Simulation summary

compound  system  functional  ΔZPE_ads before reaction [eV]  ZPE correction to the reaction energy, separated reactants → separated products [eV]
H/Si(111) surface, H-covered everywhere but the reaction site  reaction B2H6(g) → BH3* + BH3(g) (dissociative adsorption) at two neighbouring top atoms (bare Si and bare Si), 1.15 nm² cell  r2SCAN+rVV10  0.00  -0.23